We ran HSE on MgZrIrCo (F4̄3m) (biaxial ε∥ = -1.5%, (110) plane) and found that its volume per atom is 15 Å³/atom.
We ran M05 on GaAlN₂ (P4̄m2) (at 7.5 GPa) and found that its calculated min. direct gap is 5.366 eV.
We ran r²SCAN on Na₂Hg₂TeSe (C2/m) and found that its harmonic mean of the directional hole effective masses is 0.462 m0, its largest normal-mode wavenumber at the simulation cell's Brillouin-zone center is 221.5 cm⁻¹ and its mixing enthalpy with respect to C2/m NaHgSe and C2/m NaHgTe is 4.761 meV per atom.
When LiZn₂GaS₄ (I4̄2m) (at 15 GPa) is calculated with MACE-MPA-0 (machine-learned potential), the volume per atom is 17 Å³/atom.
When CaZnSi (P4/nmm) is calculated with HSE, the calculated Eg is 0.0 eV.
When Mg₂CdZnO₄ (P4̄m2) (under uniaxial strain of -0.5% in the [001] direction) is calculated with GGA-PBEsol (remark: without LO-TO splitting), the highest phonon wavenumber at q = 0 (without LO–TO splitting) is 604 cm⁻¹.
When MgZnSe₂ (P4̄m2) is calculated with HSE, the calculated Eg is 2.9 eV.
We ran GGA-PBEsol on Ag₃BiSe₄ (P4̄3m) and found that its ν_VRH is 0.425, its longitudinal sound velocity vl (polycrystalline) is 3.203 km s⁻¹, its polycrystalline transverse sound velocity is 1.155 km s⁻¹ and its elastic Debye temperature θD is 129.7 K.
We ran HSE12s on W₃VCN (Imm2) (biaxial ε∥ = -1.5%, (010) plane) and found that its volume per atom is 11 Å³/atom.
When GaAlB₂As₄ (Amm2) is calculated with GGA-PBEsol (remark: doubtful), the static dielectric constant is 13.
When V3Mo (P4/mmm) is calculated with r²SCAN, the volume per atom is 14 Å³/atom.
We ran GGA-PBEsol on Sr₂Mn₄PbGe₃ (Amm2) and found that its B0 is 72 GPa.
We ran r2SCAN+D3(BJ) on HfMo₃S₅Te₃ (P3m1) and found that its mass density is 6.617 g/cc, its average distance from each atom to its closest neighbor is 2.527 Å, its cell parameter a is 3.344 Å, its cell length c is 26.16 Å and its mean Hf-site bond distance (CN = 3) is 2.464 Å.
We ran r²SCAN on CoNi3Ga4Ge4 (I-42m) (-3.6% uniaxial strain along [110]) (remark: without LO-TO splitting) and found that its highest phonon wavenumber at q = 0 (without LO–TO splitting) is 273 cm⁻¹.
When Hf₃ZrPd₈ (Immm) is calculated with r²SCAN, the mass density is 12.09 g/cc, the average distance from each atom to its closest neighbor is 2.787 Å, the cell parameter a is 4.833 Å, the unit-cell parameter b is 8.699 Å, the cell length c is 9.657 Å and the average distance from Hf to its 10 nearest neighbors is 2.823 Å.
We ran EAM (force field) on TiCu₂ (P6/mmm) and found that its Voigt–Reuss–Hill shear modulus is 43.30 GPa, its VRH-averaged elastic modulus E is 114.0 GPa, its elastic stiffness c11 is 190.5 GPa, its elastic stiffness c12 is 78.84 GPa, its elastic stiffness c13 is 47.98 GPa and its elastic stiffness c33 is 200.4 GPa.